Computed values

the zirconium oxide Zr3O (space group P6322) was studied in r²SCAN, where its orbital-resolved DOS at EF for Zr 4d (eV⁻¹ per Zr atom) equals 0.82 and its orbital-resolved DOS at EF for O 2p (eV⁻¹ per O atom) equals 0.039.
Within r²SCAN, YbAl2Si2O8 (space group P-3c1) is found to have an orbital-resolved DOS at EF for Yb 5d (eV⁻¹ per Yb atom) of 0.00, an orbital-resolved DOS at EF for Yb 4f (eV⁻¹ per Yb atom) of 1.86, an orbital-resolved DOS at EF for Al 3p (eV⁻¹ per Al atom) of 0.001, an orbital-resolved DOS at EF for Si 3p (eV⁻¹ per Si atom) of 0.001 and an orbital-resolved DOS at EF for O 2p (eV⁻¹ per O atom) of 0.001.
SrAgGaAl2 (space group Imm2) was studied in r²SCAN, where its orbital-resolved DOS at EF for Sr 4d (eV⁻¹ per Sr atom) equals 0.36, its orbital-resolved DOS at EF for Ag 4d (eV⁻¹ per Ag atom) equals 0.068, its orbital-resolved DOS at EF for Ga 4s (eV⁻¹ per Ga atom) equals 0.026, its orbital-resolved DOS at EF for Ga 4p (eV⁻¹ per Ga atom) equals 0.43 and its orbital-resolved DOS at EF for Al 3p (eV⁻¹ per Al atom) equals 0.32.
Within r2SCAN+rVV10, La6Sb3AsS2 (space group C2/m) is found to have an orbital-resolved DOS at EF for La 5d (eV⁻¹ per La atom) of 0.54, an orbital-resolved DOS at EF for La 4f (eV⁻¹ per La atom) of 0.089, an orbital-resolved DOS at EF for Sb 5s (eV⁻¹ per Sb atom) of 0.001, an orbital-resolved DOS at EF for Sb 5p (eV⁻¹ per Sb atom) of 0.10, an orbital-resolved DOS at EF for As 4s (eV⁻¹ per As atom) of 0.003 and an orbital-resolved DOS at EF for As 4p (eV⁻¹ per As atom) of 0.081.